DFT results

## Sr2CeSnO6 (space group P2_1/c, #14)
r2SCAN results
E_f: -2.96 eV per atom

## Heusler Pd2HfAl (space group Fm-3m)
r2SCAN results
4d orbital population per Pd atom (occupied states): 9.2
band center ε_4d − EF of occupied Pd states: -3.98 eV
5d orbital population per Hf atom (occupied states): 2.9
band center ε_5d − EF of occupied Hf states: -3.19 eV
3p orbital population per Al atom (occupied states): 2.4
band center ε_3p − EF of occupied Al states: -3.31 eV